amorphous In-Ga-Zn-O (In:Ga:Zn = 2:1:3), O atom (bonded to 1 Ga and 2 Zn; 2.86 Å from the defect) at an O vacancy (charge +2; the missing O was bonded to 1 Ga and 3 Zn; nearest metals Zn at 2.3 Å, Zn at 2.4 Å, Zn at 2.6 Å, Ga at 3.0 Å and Zn at 3.4 Å) by r2SCAN (remark: such values missed their lab check; a learned potential made the glass) => ¹⁷O C_Q 3.52 MHz, EFG asymmetry parameter η 0.78
Pt (platinum) (space group Fm3̄m), type-B ledge (close-packed, with a triangular microfacet as its riser) on the (111)-oriented surface, unreconstructed monolayer-high step modeled by a (553) vicinal slab with 10.4 Å terraces, at the Pt site having 7 neighbors within a radius of 3.32 Å by PBEsol => displacement u_⊥ from the bulk lattice site (normal to the vicinal plane, positive outwards) -0.18 angstrom, mean signed deviation of bond lengths from their bulk values -2.4 %, occupied d-band center relative to the Fermi level -2.64 eV
aqueous reaction of water with the AlN model cluster AlCl₂(H₂O)-NH₂ that breaks the Al–N bond, hydrolysis in pure H₂O, 3 explicit waters in addition to the reactants by r2SCAN-D4/SMD//B3LYP-D4 (remark: this method missed its lab check; includes the metal's uptake of water; the metal may hold too few waters) => Gibbs energy change ΔG for forming the prereaction complex from the separated reactants at 25 °C -6.9 kJ/mol, ΔG‡ (Al–N cleavage, 25 °C, vs. separated reactants) 28.5 kJ/mol, free energy of the product complex with respect to the isolated reactants at 25 °C -23.9 kJ/mol
4H-silicon carbide (space group P6₃mc), complex of a vanadium substitutional on Si and a C interstitial, lowest-energy configuration for each charge state by DD-r2SCAN (remark: the spin is unsure; not checked against measurements) => (0/+) thermodynamic transition level above the valence band edge 1.41 eV, pressure coefficient of ε(+1/0) − E_V 8 meV/GPa, pressure coefficient of the energy separation from the (+1/0) level up to the CBM -5 meV/GPa
Si₂N₂O (disilicon dinitride oxide) (space group Cmc2₁), complex of a P substitutional on Si and the H interstitial, lowest-energy configuration for each charge state by r2SCAN (remark: not checked against measurements) => lowest of the three principal elastic dipole components, charge -2, Fermi level pinned to the VBM (positive = lattice dilation) 12.9 eV, second-largest principal value of the elastic dipole tensor P_ij at q = -2 with the Fermi level at the valence band edge (positive sign for expansion) 15.4 eV, highest principal component of the elastic dipole tensor, P_max (charge state -2, Fermi level at the valence band maximum, positive for expansion of the host) 22.5 eV
Ge-terminated Si(001)-2×1, otherwise clean, reaction CH2CH(CH3)2* → H* + CH2C(CH3)2(g) (β-hydride elimination; the group's β H atom goes to a surface Ge atom that is two bonds from its site) at the two atoms of one dimer (Ge-CH2CH(CH3)2 and Ge-H), slab area 2.36 nm² per cell by r2SCAN+rVV10 => TS bond length of the new H-Ge bond 1.61 angstrom, TS bond length of the scissile C-H bond 1.94 angstrom, transition-state Ge-C bond length, shorter of the two bonds broken 2.14 angstrom, interatomic Ge-C distance at the TS for the longer of two bonds that break 3.12 angstrom, lower limit for the imaginary reaction-coordinate frequency of the activated complex 441 cm^-1
reaction Ru(PhEt)(chd)* + O* → Ru(cyclo[CH2CHCHCHCHCH])(PhEt)* + OH* on Ru(10-15) precovered with 5.9 O per nm², 1.69 nm² cell, PhEt: ethylbenzene, chd: 1,3-cyclohexadiene by RPBE//rev-vdW-DF2 (remark: the barrier may be far too high, as the path may not begin at the reactant's lowest pose; the layer rearranges into a higher form than its reference, and a lower one may exist; the search may have missed a lower arrangement of the layer; a lower path, on which other bonds change too, may exist; the clean surface was searched harder than the layer; only an estimate, as no saddle converged; the clean surface's cell may differ in width) => ΔE_TS relative to the clean surface (gas-phase reference for both) 2.96 eV
bare (100) surface of MgO, ordered monolayer of the sulfonic acid C10H5F17O3S (R-SO3H → RSO3* + H*, R = 1H,1H,2H,2H-perfluorodecyl, H* on a surface anion) by rev-vdW-DF2 (remark: this kind of calculation missed its lab check) => coverage Γ of lowest E per molecule (tested at 2.84, 3.25 and 3.79) 3.79 molecules/nm²
HCN adsorbed on Al-terminated Ni2Al3(10-11) by rev-vdW-DF2 => ΔZPE_ads 0.06 eV, Bader charge on the adsorbate (net) -2.70 e, work function change upon adsorption at one adsorbate per 1.21 nm² 0.18 eV, ω_max of the adsorbate (harmonic) 2908 cm^-1
monoclinic HfO2 (space group P21/c), F on O's site next to Zr on Hf's site, charge 0, spin 1/2, on the O site with 3 Hf at a mean 2.08 Å, about C1 symmetry, nucleus: Hf with 7 O at 2.04 to 2.25 Å, 5.79 Å from the atom with the most spin by HSE06 => net spin within the atom's Voronoi cell 0.002 electrons, d contribution to the site's PAW-sphere spin magnetisation 0.002 electrons
baddeleyite (zirconia), complex of a Ca substitutional on Zr and a N substitutional on O, defect charge +3, O site with CN = 3, host d(O–Zr) = 2.05–2.16 Å by r2SCAN (remark: such values missed their lab check) => ΔE_B(O 1s) w.r.t. perfect bulk (initial-state approx., 1 atom, 1.3 Å from defect center) 4.94 eV, ΔE_B(O 1s) w.r.t. perfect bulk (initial-state approx., 1 atom, 2.0 Å from defect center) 0.31 eV, ΔE_B(O 1s) w.r.t. perfect bulk (initial-state approx., 1 atom, 2.5 Å from defect center) 0.20 eV, ΔE_B(O 1s) w.r.t. perfect bulk (initial-state approx., 1 atom, 2.9 Å from defect center) 4.45 eV, ΔE_B(O 1s) w.r.t. perfect bulk (initial-state approx., 1 atom, 3.0 Å from defect center) 0.34 eV, ΔE_B(O 1s) w.r.t. perfect bulk (initial-state approx., 1 atom, 3.2 Å from defect center) 0.14 eV
gaseous Mo(CO)4(NMe3), name: tetracarbonyl(trimethylamine)molybdenum by binary-encounter-Bethe (BEB) theory on G0W0 levels//ωB97X-D3(BJ) (remark: not checked against measurements) => ionization rate constant K_iz for Maxwellian electrons at T_e = 2 eV 1.7e-15 m³/s, ionization rate constant K_iz for Maxwellian electrons at T_e = 3 eV 9.1e-15 m³/s, ionization rate constant K_iz for Maxwellian electrons at T_e = 5 eV 4.5e-14 m³/s, ionization rate constant K_iz for Maxwellian electrons at T_e = 10 eV 2.1e-13 m³/s
hydroxylated α-Al₂O₃(0001), with 15.3 bridging OH per nm², reaction O-H* + ZnMe2 → O-ZnMe* + CH4 (first ligand exchange), slab area 1.37 nm² per cell by r2SCAN+rVV10 => E_HOMO − E_vac of the slab before the reaction step -5.57 eV, E_LUMO of the slab vs. vacuum (before the step) -0.60 eV, outward dipole change Δμ per cell (TS − initial surface) -0.35 e Å
zinc-blende GaP (space group F-43m), Os on Ga's site, charge 0, spin 1/2, about C3v symmetry, nucleus: Ga with 4 P at 2.36 Å, 7.78 Å from the atom with the most spin, mean of 3 alike by DD-PBE0 on HSE06 geometries (remark: the isotropic part lacks core polarization) => gallium-69 contact hyperfine constant 23.8 MHz, b(⁶⁹Ga) (axial hf term, A∥ = a + 2b) 0.99 MHz
Sn_Ga-doped α-Ga₂O₃ (R-3c) at 6.25% Ga-site occupancy (2.6×10^21 cm^-3), without spin-orbit coupling, periodic arrangement of neutral dopant atoms, undoped bulk r2SCAN cell dimensions by HSE06 on r2SCAN geometries (remark: not checked against measurements) => Fermi level relative to the conduction band minimum in the rigid-band model of the undoped host with the same number of electrons 1.841 eV, density of states at E_F with the host bands unperturbed and E_F shifted to give the same electron concentration 2.9e+21 per eV per cm³
Q³ α-cristobalite SiO₂(101) surface (4.9 SiOH nm⁻²), band of the symmetric Mo-Cl stretch of Cl bonded to Mo (one mode per cell) at the reacting site before the step O-MoCl4* + SiH4 → O-MoHCl3* + SiH3Cl (earlier: MoCl5 binds at O-H and loses Cl as HCl), supercell cross-section 1.6 nm² by PBEsol (remark: such values missed their lab check in r2SCAN+rVV10) => ω_harm 403 cm^-1
the reaction Hf(NH2)Br3* → Hf(HBr)(NH)Br2* on Hf/N-terminated HfN(100) by RPBE//rev-vdW-DF2 (remark: this method puts whole depositions too far uphill) => reaction energy E_rxn, non-interacting separate adsorbates 2.78 eV
amorphous gallium-zinc oxide (1:2 Ga:Zn), O atom (bonded to 1 Ga and 3 Zn; 2.91 Å from the defect) at interstitial H (charge -1; as H on metal; nearest metals Zn at 1.7 Å, Zn at 1.8 Å, Zn at 1.9 Å, Zn at 2.6 Å and Zn at 3.3 Å) by r2SCAN (remark: such values missed their lab check; a learned potential made the glass; usually not the lowest form at this charge) => ¹⁷O C_Q -2.71 MHz, EFG asymmetry parameter η 0.34
SiFN(CH₃)₂/NiSi(010) (Ni/Si-terminated, axis convention b < a < c) by rev-vdW-DF2 => shortest N–Si bond length between adsorbate and surface 1.94 angstrom, shortest Si–Ni bond length between adsorbate and surface 2.25 angstrom, shortest Si(adsorbate)–Si(surface) bond length 2.37 angstrom, length of the longest C-N bond within the adsorbed species 1.50 angstrom, N–Si bond length in the adsorbate 1.94 angstrom, Si–F bond length in the adsorbate 1.63 angstrom
TiB2 (space group P6/mmm), Ir migration by the interstitial mechanism by r2SCAN (remark: not checked against measurements) => migration barrier within the (001) plane 1.73 eV, upper bound on the migration barrier for three-dimensional diffusion 2.97 eV, energy of the true interstitial relative to the lowest-energy configuration, in which it occupies a host site 1.25 eV, activation energy for migration as a true interstitial, with no stop on a host atom's site 0.48 eV
Si-Si bond cleavage in SiH(SiH₃)₂-SiH₃ (a cluster model of silicon) by OH⁻ in aqueous solution, explicit solvation by 2 further H2O, 1 mol dm⁻³ etchant, by an associative mechanism by ωB97M-V/SMD//B3LYP-D4 (remark: this method missed its lab check) => Gibbs energy change ΔG for forming the prereaction complex from the separated reactants at 25 °C 30.5 kJ/mol, ΔG_TS1 relative to the sum of the isolated reactants (Si–O bond making, T = 25 °C) 37.9 kJ/mol, ΔG of the first intermediate (adduct) vs. separated reactants at 25 °C 20.1 kJ/mol, relative Gibbs energy of TS2 (Si-Si cleavage, 25 °C, separated reactants = 0) 47.7 kJ/mol, free energy of intermediate 2, with the bond cleaved and a new group on the centre, relative to the isolated reactants at 25 °C 33.9 kJ/mol, ΔG(TS3, H transfer) vs. separated reactants at 25 °C 36.5 kJ/mol
aqueous oxidation of the Si-Si bond of Si(OH)3-SiH2CH3 (a cluster model of carbon-doped silicon) by HO2⁻, 3 extra explicit H2O, [etchant] = 1 M, multistep oxidation pathway by ωB97M-V/SMD//B3LYP-D4 (remark: this method missed its lab check) => electronic energy of the reactant complex relative to the isolated reactants -76.8 kJ/mol, relative electronic energy of TS1 (Si–O bond forming, separated reactants = 0) -47.6 kJ/mol, ΔE_elec of the intermediate (adduct) vs. separated reactants -67.3 kJ/mol, TS2 electronic energy relative to separated reactants (Si-O forms, Si-Si breaks, O-O breaks, H transfer) -37.2 kJ/mol, electronic energy of the post-reactive complex measured from the reactants at infinite separation -640.6 kJ/mol
five-coordinate site of α-AlF₃(011̄2), reaction Al* + F* + iPrOH(g) → Al(OiPr)* + HF(g) at a top Al atom (originally bonded to 5 F), 1.92 nm^2 surface supercell by ωB97M-V//r2SCAN+rVV10 (remark: not checked against measurements) => ligand-uptake reaction energy -0.15 eV
Sn at the Σ5 (210)[001] symmetric tilt grain boundary in bcc W, one solute atom per 0.90 nm² by RPBE (remark: only its sign in r2SCAN was checked against measurements) => Δ(2γ_int) per solute atom in the Rice-Wang model, solute at its most stable site on either fracture surface (negative = embrittling) -2.74 eV